Simulation summary

IrAl3(0001) (space group P6_3/mmc, #194), Na3As-type structure, 15.5 Å slab, with a stepped cut in a cell of 8.53 × 8.53 Å at 60°, on one of the slab's two faces, for the Al atom 0.98 Å below the outermost atom by DFT-r2SCAN (remark: r2SCAN probably overstates the clean faces' magnetism; may depend on the slab's thickness) => Bader charge 2.00 e, minimum Al-Ir distance 2.402 Å
BeO(0001) (space group P6_3mc, #186), wurtzite structure, 21.9 Å slab, with a stepped cut in a cell of 5.39 × 5.39 Å at 60°, on one of the slab's two faces, for the O atom 0.29 Å below the outermost atom by DFT-r2SCAN (remark: may depend on the slab's thickness) => Bader charge -1.74 e, minimum O-Be distance 1.547 Å
LiF(111) (space group Fm-3m, #225), 16.1 Å slab, with a stepped cut in a cell of 5.64 × 5.64 Å at 60°, on one of the slab's two faces, for the outermost Li atom by DFT-r2SCAN (remark: a lower structure may be missing; may depend on the slab's thickness) => Bader charge 0.91 e, minimum Li-F distance 1.772 Å
ZnSe(111) (space group F-43m, #216), 19.6 Å slab, with a stepped cut in a cell of 8.02 × 8.02 Å at 60°, on one of the slab's two faces, for the outermost Zn atom by DFT-r2SCAN (remark: may depend on the slab's thickness) => Bader atomic charge (minimum of 2 unique values) 0.76 e, Bader atomic charge (maximum of 2 unique values) 0.82 e, d_min(Zn–Se), lower of 2 distinct values 2.349 Å, longer of the 2 distinct Zn–Se nearest-neighbour distances 2.391 Å
LiNbO3(10-11) (space group R3c, #161), LiNbO3-type structure, 16.9 Å slab, with a stepped cut in a cell of 5.50 × 9.11 Å at 94°, on one of the slab's two faces, for the outermost Li atom by DFT-r2SCAN (remark: may depend on the slab's thickness; the slab may have begun to change phase, so it may depend on the thickness) => Bader charge 0.92 e, minimum Li-O distance 1.891 Å
InAs(100) (space group F-43m, #216), 18.3 Å slab, with a stepped cut in a cell of 6.11 × 6.11 Å, for the As atom 0.19 Å below the outermost atom by DFT-r2SCAN (remark: the clean faces are a reconstruction, which may need heat to form; may depend on the slab's thickness) => Bader charge -0.63 e, minimum As-In distance 2.488 Å
TiSi(100) (space group Pnma, #62), FeB-type structure, axes b < c < a, 19.5 Å slab, with a stepped cut in a cell of 4.99 × 7.26 Å, on one of the slab's two faces, for the Si atom 1.07 Å below the outermost atom by DFT-r2SCAN (remark: r2SCAN probably overstates the clean faces' magnetism) => Bader charge -1.13 e, nearest-neighbour Si-Si distance 2.384 Å, local magnetic moment 0.01 μ_B
AlN(111) (space group F-43m, #216), 20.2 Å slab, with a stepped cut in a cell of 6.18 × 6.18 Å at 60°, on one of the slab's two faces, for the outermost N atom by DFT-r2SCAN (remark: may depend on the slab's thickness) => Bader charge -2.36 e, minimum N-Al distance 1.781 Å